compound, symmetry, case, experiment, method, remark, net magnetic moment μ [μB/atom]
CsCl-type cobalt monosilicide, -, -1% uniaxial strain along [111], -, OFR2, -, 0.35
Mn4Fe2GeSi, "P-4m2, tetragonal", -3.6% biaxial strain in the (001) plane, -, r2SCAN, doubtful, 0.50
Ba4TiRuO8, Cmmm, -, -, HSE06, -, 0.14
Pt10NiPd, "C2/m, monoclinic", -, -, HSE06, -, 0.00
NbNi8, "I4/mmm, tetragonal", -0.75% biaxial strain in the (100) plane, -, PBEsol, -, 0.07
VPd6Au2, "C2/m, monoclinic", +1.5% shear strain between [001] and [010], -, r2SCAN, -, 0.21
UAu4Al, F-43m, -, -, HSE06, -, 0.50
PuOs2Ge2, "I4/mmm, tetragonal", -, -, rVV10+SOC, -, 0.93
SrCu3V4O12, "C2/m, monoclinic", -, -, r2SCAN, -, 0.06
CrIr2Ni9, P4/mmm, on the lattice of CrFe2Ni9, -, PBEsol, -, 0.18
MnPd2Al4, "R-3m, rhombohedral", spins alternating (0001) planes, -, HSE06, -, 0.00
Mn2AgAl3, "P4/mmm, tetragonal", -3% uniaxial strain along [001], -, r2SCAN, -, 0.97
VZr2S3Se3, "R3, rhombohedral", -, -, r2SCAN+rVV10, -, 0.12
Fe7Co, Pmmm, -, -, HSE06, -, 2.65
Mn3IrRhSe8, "Cm, monoclinic", at 4 GPa, -, PBEsol, not the ground state, 0.60
UGeSe, "I4/mmm, tetragonal", -, -, r2SCAN, -, 0.76
Ti3VCrN5, R3m, -1% biaxial strain in the (0001) plane, -, MGGAC, -, 0.33
NpAu2Ge2, I4/mmm, -, -, r2SCAN, not the ground state; doubtful: the cell isn't fully relaxed, 0.81
NbCr3C4, "Pm-3m, cubic", -2% biaxial strain in the (001) plane, -, PBEsol, -, 0.29
BaZnMnO4, "Fmm2, orthorhombic", -, -, HLE16, -, 0.00
H2MnO2, "C2/m, monoclinic", -, -, r2SCAN+rVV10, -, 0.00
Fe2GaC, "P-6m2, hexagonal", -1% biaxial strain in the (10-10) plane, -, PBEsol, -, 0.00
Rh2Co, "Cm, monoclinic", spins 120° spiral, -, LDA, -, 0.00
Fe2C, I4/mcm, at 4 GPa, "Fe2C (χ, C2/c) at ambient pressure: saturation moment per atom 1.17 μB", LDA, -, 0.97